Q: What does PBEsol's harmonic phonons give for Mg2PbP2 (P-3m1)?
A: The band-gap ZPR (fixed lattice) is -34 meV and the vibrational correction to Eg at room temperature and fixed lattice constants is -64 meV.